Simulation summary

clean Ru(0001), C atom (bonded to O, and to Ru of the surface) of intact adsorbed CO, coverage 0.99 per nm² by r²SCAN+rVV10 -> C-O bond distance 1.15 angstrom, C–Ru bond length to the surface 1.88 angstrom, height along the surface normal, measured from the adsorbate-free slab's topmost heavy atom 2.0 angstrom
amorphous SiO₂ with a surface OH density of 4.1 nm⁻², C atom (in a molecule with no bond to the surface; bonded to O and Co; one of 2 alike) of intact adsorbed CoCp(CO)2, coverage 0.69 per nm² by r²SCAN+rVV10 (remark: one small patch, and a learned potential made the glass; the surface is metastable, as it has a lower form) -> C-O bond distance 1.15 angstrom, C-Co bond distance 1.72 angstrom, height along the surface normal, measured from the adsorbate-free slab's topmost heavy atom 1.2 angstrom
monoclinic HfO2 (P21/c), C on O's site next to Ca on Hf's site, charge -1, at a 3-fold site of O, C1 symmetry by RPBE at r²SCAN's lattice -> d(C–O) at the defect 1.476 angstrom